Computed values

GFN1-xTB (tight binding) predicts that CdPb₄Se₅ (I4/mmm) has a min. optical phonon freq. at Γ (imag. as negative) of 21.95 1/cm.

rVV10 predicts that Fe3PbTe2 (P63/mmc) has a min. optical phonon freq. at Γ (imag. as negative) of 18.64 1/cm.

SevenNet-l3i5 (machine-learned potential) predicts that Ba2PVN4 (P4mm) has a min. optical phonon freq. at Γ (imag. as negative) of -510.8 1/cm.

SevenNet-l3i5 (machine-learned potential) predicts that Ga₂Al₂InN₃As₂ (Cm) has a min. optical phonon freq. at Γ (imag. as negative) of 67.30 1/cm.

r²SCAN+rVV10 predicts that ZrHf₄S₈Te₂ (P3m1) has a min. optical phonon freq. at Γ (imag. as negative) of 12.65 1/cm.

r2SCAN predicts that lanthanum monoantimonide (P4/mmm) (in the unit cell of PuSb) has a min. optical phonon freq. at Γ (imag. as negative) of 96.61 1/cm.

MACE-MPA-0 (machine-learned potential) gives SnAgCu₄ (C2) a min. optical phonon freq. at Γ (imag. as negative) of 54.77 1/cm.

MACE-MPA-0+D3(BJ) (machine-learned potential) gives Sn₃MgO₄ (P4mm) a min. optical phonon freq. at Γ (imag. as negative) of 32.97 1/cm.

PBEsol predicts that AlGaPAs (Pmm2) ((100) in-plane biaxial strain of +1.5%) has a min. optical phonon freq. at Γ (imag. as negative) of 96.19 1/cm.

rVV10 predicts that C₂₆H₂₆S₂ (P1̄) (under 3 GPa pressure) (remark: doubtful: the cell isn't fully relaxed) has a min. optical phonon freq. at Γ (imag. as negative) of 76.80 1/cm.

SevenNet-l3i5 (machine-learned potential) gives YWO4 (Cmmm) a min. optical phonon freq. at Γ (imag. as negative) of 83.36 1/cm.

PET-OMat-S (machine-learned potential) predicts that TiTaCr2C4 (R-3m) has a min. optical phonon freq. at Γ (imag. as negative) of 81.18 1/cm.

SevenNet-l3i5 (machine-learned potential) gives Pt₃FeY₂Si₄ (P4̄m2) a min. optical phonon freq. at Γ (imag. as negative) of 58.40 1/cm.

SevenNet-0 (machine-learned potential) predicts that Pt₇Co₂ (P3̄1m) has a min. optical phonon freq. at Γ (imag. as negative) of 44.30 1/cm.

PBEsol gives Sr2SnTe3 (P-3m1) a min. optical phonon freq. at Γ (imag. as negative) of 52.15 1/cm.

rVV10 gives BiSb3P4Te4 (P1) a min. optical phonon freq. at Γ (imag. as negative) of 23.27 1/cm.

PET-OMat-S (machine-learned potential) predicts that FeTi₂LaO₆ (R3) has a min. optical phonon freq. at Γ (imag. as negative) of 93.10 1/cm.

SevenNet-l3i5 (machine-learned potential) predicts that Hf₂PbBaO₆ (Pmm2) has a min. optical phonon freq. at Γ (imag. as negative) of 34.34 1/cm.

PBEsol gives Mg3Sc4Al (P4/mmm) a min. optical phonon freq. at Γ (imag. as negative) of 95.49 1/cm.

SevenNet-l3i5 (machine-learned potential) predicts that ZnMgBa₂N (P4/mmm) has a min. optical phonon freq. at Γ (imag. as negative) of 46.93 1/cm.

HSE06+D3 gives CS₁₄ (R3̄m) a min. optical phonon freq. at Γ (imag. as negative) of 27.22 1/cm.

PET-OMat-S (machine-learned potential) predicts that Au₄PtSc₅ (P4/mmm) has a min. optical phonon freq. at Γ (imag. as negative) of 35.77 1/cm.

PBEsol predicts that HgMgRb₂F₆ (Fm3̄m) has a min. optical phonon freq. at Γ (imag. as negative) of 28.34 1/cm.

MACE-MPA-0 (machine-learned potential) gives Co7AgNi2 (P3m1) a min. optical phonon freq. at Γ (imag. as negative) of 36.43 1/cm.